Computed values

formula & space group & case & method & remark & result & lab value \\
\hline
Al4N3P & P3m1 & at 12 GPa & DFT-r2SCAN & - & V/N 11.7 Å³ per atom & - \\
YMoN$_3$ & Cmcm, No. 63 & - & DFT-HSE06 & - & lattice parameter a 3.417 Å; length of lattice vector b 13.07 Å; cell parameter along the c axis 6.004 Å; mass density 5.618 g/cm^3; nearest-neighbor distance averaged over all atoms 1.936 Å & - \\
chalcopyrite copper gallium telluride & I-42d, No. 122 & [001] axis strained by +1.5%, remaining dimensions unchanged & MVS & - & theoretical minimum vertical band gap 1.580 eV & unstrained CuGaTe2 (chalcopyrite, I-42d): band gap = 1.23 eV \\
ScIrCoGa & F-43m, No. 216 & - & DFT-HSE06 & without LO-TO splitting & maximum zone-center phonon frequency (no LO-TO splitting) 302 1/cm & - \\
1T-tantalum diselenide & - & - & DFT (LDA) & - & DOS near E$_F$ (about ±0.4 eV) 0.508 states/eV per atom & - \\
Hf4AlB2Te & P-6m2 & - & MACE-MPA-0 (machine-learned potential) & - & ΔE$_f$ -0.61 eV atom⁻¹ & - \\
Hf$_3$ZrV$_2$N$_6$ & P-6m2, No. 187 & - & MS-PBEl & - & DOS near E$_F$ (about ±0.4 eV) 0.477 states/eV per atom & - \\
RhPdZnAl & P4mm, No. 99 & 6 GPa & DFT-r2SCAN & - & DOS near E$_F$ (about ±0.2 eV) 0.276 states/eV per atom; mean Fermi speed 6.461 10⁵ m/s & - \\